Calculated properties

gaseous IrCl2⁻, triplet, anion of: iridium dichloride / r²SCAN-D4//ωB97X-D3(BJ) (remark: the singlet is spin-contaminated, so the true gap is probably about twice this) / triplet-to-singlet electronic energy change: 0.42 eV
gaseous TaEtCl3⁻, triplet, anion of: trichloro(ethyl)tantalum / r²SCAN-D4//ωB97X-D3(BJ) (remark: the singlet is spin-contaminated, so the true gap may differ much; a ground state's spin is unsure) / triplet-to-singlet electronic energy change: 0.12 eV
gaseous Se(OH)⁺, triplet, cation of: hydroxoselenium / r²SCAN-D4//ωB97X-D3(BJ) (remark: the singlet is spin-contaminated, so the true gap is probably about twice this) / triplet-to-singlet electronic energy change: 0.30 eV
gaseous TaClBr⁺, triplet, cation of: bromochlorotantalum / ωB97M-V//ωB97X-D3(BJ) (remark: the singlet is spin-contaminated, so the true gap is probably about twice this) / triplet-to-singlet electronic energy change: 0.14 eV